Compound	Space group	System	Method	Remark	Result
Cs₂Cd₂AsBi	P4mm	substitutional Ga on the Cd site (Ga_Cd), substituted fraction x = 1/8	vdW-DF-C09	doubtful: it includes the strain energy of another functional's geometry	substitution energy E_sub 0.18 eV
Cu₆NiPt₅(001)	Immm	film thickness 11.4 Å	PET-OMat-S (machine-learned potential)	-	surface energy 1.71 J/m²
Al₅Cu₅Co₂	P3m1	-	r2SCAN meta-GGA	-	a 2.699 Å; cell parameter along the c axis 24.19 Å
In₂Mg₅Sr	Immm	neutral In-on-Mg antisite defect (In_Mg) (9-fold site), 24-atom simulation cell	GGA-PBEsol	doubtful: it relaxed to a cell whose proportions differ from the given one's by over 8%	density of states within about 0.4 eV of the Fermi energy 0.397 states/eV per atom